Computed values

* Zn3S2Te (P63mc): hybrid DFT (HSE06) calculated band gap 1.25 eV
* L12 Pd$_{3}$Pt, -3% biaxial (001) strain at constant perpendicular cell length: SCAN density of states within about 0.2 eV of the Fermi level 1.581 states/eV per atom, energy relative to the unstrained cell 41.74 meV/atom, mean in-plane stress, positive in tension -16.69 GPa